Calculated properties

| Formula | Space group | Method | Bulk modulus B0 [GPa] |
|---|---|---|---|
| ZnGa3Sb4 | I-42m | r²SCAN | 52 |